adsorbed SiCl4 on the Si-terminated (111) surface of NiSi2 at a preadsorbed Si coverage of 15.6 atoms nm⁻², 1.15 nm² surface supercell / rev-vdW-DF2 / longest Cl–Si bond in the adsorbed species 2.04 Å